Calculated properties

When the gas-phase oxidative addition Ni(CO)3 + CH4 → NiH(CH3)(CO)3 is calculated with ωB97M-V//ωB97X-D3(BJ), the Eckart tunneling correction factor for the highest transition state at 100 °C is 1.2, the Eckart tunneling correction factor for the highest transition state at 200 °C is 1.1, the Eckart tunneling correction factor for the highest transition state at 300 °C is 1.1 and the Eckart tunneling correction factor for the highest transition state at 400 °C is 1.1.
We ran PBE0-D3(BJ)//ωB97X-D3(BJ) on the gas-phase dissociative electron attachment e⁻ + ZrCl2(OMe) → ZrCl(OMe) + Cl⁻ (remark: not checked against measurements; a ground state's spin is unsure) and found that its thermochemical threshold E_th(0 K) is 1.80 eV.
When the gas-phase DI channel e⁻ + GeBr₃I → 2e⁻ + GeBr₃⁺ + I is calculated with B2GP-PLYP-D3(BJ)//ωB97X-D3(BJ) (remark: not checked against measurements), the thermochemical threshold E_th(0 K) is 10.52 eV.
When one Ar atom in SiOₓ (amorphous, x = 1.75, cell formula Si₄₀O₇₀) (at the minimum-energy site of one simulation cell, centre 3.25 Å from the closest atom of the guest-free glass, closest contact Ar···O = 3.28 Å) is calculated with rev-vdW-DF2 on r2SCAN+rVV10 geometries (remark: not checked against measurements; the glass is a bond-switching model), the incorporation energy relative to the isolated gas species (negative if bound) is -0.22 eV.
When the coincidence interface of Cu(111) with Al-terminated α-Al2O3(0001) (surface cell ratio 13:4, misorientation 13.9°, ε1 = -4.2% and ε2 = -4.2% in Al₂O₃) is calculated with RPBE (remark: not checked against measurements; an idealized interface; the partner is strained, as a thick film wouldn't be), the cleavage work within the copper, leaving the interfacial copper layer attached is 2.01 J m-2.
When an O atom (bonded to 2 In and 1 Ga; 2.85 Å from the defect) at an O vacancy holding two H (charge +2; as one H on metal and a hydroxyl; the missing O was bonded to 2 Ga and 1 Zn; nearest metals Ga at 1.8 Å, Ga at 1.9 Å, Zn at 2.5 Å, Zn at 3.9 Å and Ga at 3.9 Å) in amorphous-phase InGaZnO₄ is calculated with r²SCAN (remark: not checked against measurements; a learned potential made the glass; without the cell's charged background, about 0.2 eV higher per unit of positive charge; with the core hole its sign may differ), the initial-state chemical shift of the O 1s binding energy from its mean in the defect-free film is 0.13 eV and the initial-state O 1s core-level binding energy shift relative to the same atom in the defect-free structure is 0.25 eV.
When IrCp adsorbed on Al/Ir-terminated IrAl(110) is calculated with r2SCAN+rVV10//rev-vdW-DF2 (remark: the same calculation in rev-vdW-DF2 missed its lab check), the formation energy referenced to solid Ir and gas-phase CH₄ and H₂ is 5.96 eV.
We ran r²SCAN on amorphous TiN with one Ti atom replaced by Li (averaged over sites) (remark: not checked against measurements; a learned potential made the glass; sites were chosen for an easy hop of the host's atom) and found that its binding energy to a neighboring Ti vacancy (positive = attractive) is -0.09 eV.
When an O vacancy with added Cl near the interface of orthorhombic Hf0.5Zr0.5O2(100) on amorphous SiO2 (located 0.3 Å inside the orthorhombic Hf₀.₅Zr₀.₅O₂ layer from interface 1) is calculated with HSE (remark: one site in one model), the spin-only total magnetic moment of the supercell, charge state 0 is 1 μB, the minimum bond length at the Cl atom (Cl–Hf bond), charge state 0 is 2.461 Å, the IAO partial charge on Cl (charge state 0) is -0.26 e and the highest Hirshfeld atomic spin density, on Zr, q = 0 is 0.69 μB.
When ScRuSi in Pnma (grain-boundary-free, perfectly rough surfaces (p = 0), orientationally averaged) is calculated with PBEsol + a Boltzmann size-effect model (remark: not checked against measurements; its bulk resistivity comes from a calculation that missed its lab check), the thin-film resistivity at 295 K and 5 nm thickness is 90.7 μΩ cm, the thin-film resistivity at 295 K and 10 nm thickness is 82.6 μΩ cm, the thin-film resistivity at 295 K and 20 nm thickness is 78.8 μΩ cm and the thin-film resistivity at 295 K and 50 nm thickness is 76.7 μΩ cm.
When H at an interstitial site in a-Ga₂O₃ (defect charge -1, H bridging two Ga at 1.57 and 1.85 Å, H to nearest O 2.28 Å) is calculated with r²SCAN (remark: a learned potential made the glass; this method's wavenumbers just missed their lab check), the maximum harmonic vibrational wavenumber of H is 1943 1/cm and the net atomic charge of H from Bader analysis is -0.44 e.
When interstitial H in 4H-SiC (at the global minimum of its migration energy profile) is calculated with HSE (remark: a rival form or path lies close; not checked against measurements), the algebraically smallest eigenvalue of P_ij, the elastic dipole tensor, in the -1 charge state with E_F at the valence-band edge (positive if the crystal expands) is 2.2 eV, the elastic dipole tensor, middle principal component, q = -1, E_F at VBM, positive if the defect expands the lattice is 2.2 eV and the maximum principal elastic dipole, charge -1, E_F − E_VBM = 0 (positive for expansion) is 7.0 eV.
When a vacant O site with NH introduced, near the interface of amorphous HfO₂ on amorphous InGa₃Zn₂O₈ (0.7 Å into the a-InGa₃Zn₂O₈ from interface 1) is calculated with TASK (remark: one site in one model; a metastable level in HSE06; the passivant doesn't stay bonded at the defect; includes a wider rearrangement of the stack; the same calculation in HSE06 missed its lab check), the (+4/+3) charge transition level above the a-InGa₃Zn₂O₈ VBM is 1.61 eV and the (+3/+2) charge transition level above the a-InGa₃Zn₂O₈ VBM is 1.46 eV.
When a van der Waals stack of 3 MoS₂ monolayers in AbA/BcB/AbA registry (stacking read from the bottom up, capitals denote anions, doped in a symmetric double-gate geometry, carrier temperature 300 K, ions clamped, steps taken as upper minus lower vacuum after extrapolating each to halfway between the outermost atomic planes) is calculated with r2SCAN+rVV10 (remark: this method missed its lab check), the ΔV at n_h = 3×10¹³ cm⁻² is 0.0 mV, the ΔV at n_h = 1×10¹³ cm⁻² is 0.0 mV, the ΔV at n_h = 0.3×10¹³ cm⁻² is 0.0 mV, the electrostatic potential step without doping is 0.0 mV, the out-of-plane potential step at electron sheet concentration n_s = 0.3×10¹³ cm⁻² is 0.0 mV and the out-of-plane potential step at electron sheet concentration n_s = 1×10¹³ cm⁻² is 0.0 mV.
We ran harmonic transition-state theory on optB88-vdW//rev-vdW-DF2 on the reaction Ni(iPr-amd)2* → Ni(CH3CH(CH2)NC(CH3)NCH(CH3)CH3)(iPr-amd)* + H* on Al/Ni-terminated NiAl(110) (iPr-amd: N,N'-diisopropylacetamidinate) (remark: the same calculation in rev-vdW-DF2 missed its lab check on barriers) and found that its log10 of the rate constant of the forward reaction in s⁻¹ at 200 °C is 2.6, its log10 of the rate constant of the forward reaction in s⁻¹ at 300 °C is 4.4, its log10 of the rate constant of the forward reaction in s⁻¹ at 400 °C is 5.7, its base-10 logarithm of the per-site reverse rate constant in s⁻¹ at 300 °C and unit coverages is -2.2 and its log10 of the reactive sticking probability at 300 °C is 0.0.
We ran ωB97M-V//r2SCAN+rVV10 on HNMe2 adsorbed on amorphous HfO2 with 6.7 OH per nm² (coverage 0.84 per nm², intact) (remark: not checked against measurements; one small patch, and a learned potential made the glass) and found that its E_ads (negative for stable adsorption) is -1.42 eV.
We ran RPBE + dilute-defect thermodynamics with r2SCAN vibrations on a lattice vacancy in Al in Fm3̄m (remark: the same calculation in r2SCAN missed its lab check on diffusion in compounds, but not in pure metals) and found that its log10 of the equilibrium defect concentration per lattice site at 400 °C is -4.3.
We ran r2SCAN with semicore states on an O atom (bonded to 3 In and 1 Ga at 2.02 to 2.13 Å) in amorphous In-Ga oxide (In:Ga = 3:1) (defect-free, quenched sample 1) (remark: such values missed their lab check; a learned potential made the glass) and found that its ¹⁷O quadrupole coupling C_Q (eQV_zz/h) is 0.43 MHz.
When the N–Si complex (N_Ge–Si_Ge) in diamond-cubic Ge in Fd3̄m (net magnetization 0 μB (q = +1), 1 μB (q = 0)) is calculated with DD-r2SCAN (remark: a lower electronic state was found; one charge would lose its carrier to a band; such values missed their lab check), the energy released on relaxing charge state +1 from the equilibrium geometry of charge state 0 to its own is 0.25 eV, the Huang–Rhys factor in charge state +1, starting from the geometry of charge state 0 is 14, the effective vibrational energy ħΩ of the charge +1 state along the +1/0 configuration coordinate is 18 meV, the energy released on relaxing charge state 0 from the equilibrium geometry of charge state +1 to its own is 0.23 eV, the Huang–Rhys factor in charge state 0, starting from the geometry of charge state +1 is 18 and the effective vibrational energy ħΩ of the charge 0 state along the +1/0 configuration coordinate is 13 meV.
When the gas-phase reaction AsMe → As + Me is calculated with a collision-limit estimate on PBE0-D3(BJ) (remark: not checked against measurements), the log₁₀ of the upper-bound high-pressure-limit rate coefficient in s⁻¹ at 200 °C is -10.4, the log₁₀ of the upper-bound high-pressure-limit rate coefficient in s⁻¹ at 300 °C is -5.8 and the log₁₀ of the upper-bound high-pressure-limit rate coefficient in s⁻¹ at 400 °C is -2.6.
We ran CCSD(T)//PBE0-D3(BJ) on the gas-phase reaction WOCl4 + HF → WOFCl3 + HCl and found that its heat of reaction at 298 K (ΔH, negative if exothermic) is -18.0 kJ mol⁻¹.
When gaseous HfCpF2⁻ (anion of: (cyclopentadienyl)difluorohafnium) is calculated with ωB97M-V//ωB97X-D3(BJ), the spin multiplicity of the ground state is 1.
We ran GGA-PBEsol on a substitutional S dopant in c-Si (charge state +2) (remark: from a small supercell, whose images affect the defect strongly) and found that its sulfur–silicon distance for the 4 closest silicon neighbors is 2.42 Å and its S–Si bond-stretching force constant (4 nearest Si neighbours) is 1.7 eV/Å².
When the reaction SiMe3(NHSiMe3) → hmds* + H* (by N-H scission, opening one of the surface's Si-N bonds; SiMe3(NHSiMe3) = hexamethyldisilazane) on a-Si₃N₄ slab terminated by NH₂ (4.3 nm⁻²) and NH (4.3 nm⁻²) (1.16 nm² supercell) is calculated with r2SCAN+rVV10 (remark: this method missed its lab check on barriers; its edge-sharing tetrahedra may be unusually reactive; one patch of a glass that a learned potential made; the saddle covers only part of the step; the slab has a lower form), the ΔE‡ (from the adsorbed state) is 1.97 eV and the apparent barrier (transition state vs. separated reactants) is 1.16 eV.
When a fluorine adatom on copper (110) is calculated with GGA-PBEsol (remark: not checked against measurements), the adatom binding energy relative to the free atom (negative = bound) is -4.468 eV.
When the clean MgO(100) surface with an adsorbed Mo_3 cluster (most stable configuration found, no reaction with the surface) is calculated with GGA-PBEsol (remark: the same calculation in r2SCAN+rVV10 missed its lab check), the E_b/n relative to isolated adatoms (positive = attractive) is 2.81 eV, the energy required to detach a single atom from the cluster onto the bare surface as an isolated adatom is 3.60 eV, the energy per atom above the bulk-metal reference is 3.72 eV and the mean adsorption energy per atom relative to free atoms (positive = exothermic) is 3.40 eV.
We ran PBE0-D3(BJ) on r2SCAN+rVV10 geometries on one Cl2 molecule in methyl-terminated OSG (SiCOH) with Me/Si ≈ 0.33 (Si₃₀C₁₀O₅₅H₃₀ cell) (bottleneck of one cell, ring = 9 Si + 9 O, d(bottleneck center–nearest atom) = 2.11 Å in the unperturbed host, guest–host d_min = 2.58 Å for Cl···O) (remark: not checked against measurements; the glass is a bond-switching model; a lower path may be missing) and found that its energy barrier for permeation from the gas phase to the highest saddle point on the most favourable path through the glass is 0.96 eV and its migration energy E_m (deepest site to the peak of the lowest-barrier path across the glass) is 1.44 eV.
We ran r²SCAN on a Zn atom (bonded to 4 O at 1.93 to 2.05 Å) (the 3rd highest in coupling of 3 such) in amorphous In-Zn mixed oxide with a molar In-to-Zn ratio of 1:5 (undefected host, quenched structure no. 2) (remark: such values missed their lab check; a learned potential made the glass) and found that its ⁶⁷Zn C_Q is -17.2 MHz and its EFG tensor asymmetry is 0.46.
When interstitial W in wurtzite GaN (total spin moment of 1 μB in the +3 charge state and 2 μB in the +2 charge state, with a metastable structure in the +3 charge state) is calculated with HISS (remark: this method missed its lab check), the charge-state transition level (3+/2+) referenced to the VBM is 1.61 eV and the charge-state transition level (3+/2+) under the CBM is 2.45 eV.
When the aqueous reaction HF + H16OSi10 (SMILES O[Si]12[SiH2][SiH]3[SiH2][SiH]([SiH2][SiH]([SiH2]3)[SiH2]1)[SiH2]2) → H17FOSi10 (SMILES O[Si]1(F)[SiH2][SiH]2[SiH2][SiH]([SiH3])[SiH2][SiH]([SiH2]2)[SiH2]1) (pure water as a continuum only, non-dissociated solutes at 1 mol/L) is calculated with DLPNO-CCSD(T)/CBS//B3LYP-D4 plus ωB97M-V/SMD solvation (remark: checked against only a few measurements; the continuum hydrates HF too weakly), the ΔG of reaction (25 °C) is -79.9 kJ mol⁻¹.
We ran detailed balance with unit sticking on r2SCAN+rVV10//rev-vdW-DF2 on a H₂O surface species on ScSi(010) with Sc and Si in the topmost layer (axis lengths c < a < b) (remark: the same calculation in rev-vdW-DF2 missed its lab check on binding energies) and found that its log10(k_des/s⁻¹) at 200 °C is 5.7, its log10(k_des/s⁻¹) at 300 °C is 7.3 and its log10(k_des/s⁻¹) at 400 °C is 8.3.
We ran r2SCAN ΔSCF on HSE06 geometries on an O atom (bonded to 4 In at 2.13 to 2.34 Å; 1.0 Å into the amorphous In2O3 from the interface) in a stack of amorphous HfO₂/amorphous In₂O₃ heterostructure (remark: atoms' shifts narrowly missed their lab check; one small model of the interface) and found that its O 1s core-electron binding energy shift (ΔCEBE), with the a-In₂O₃ interior average set to zero is 0.00 eV.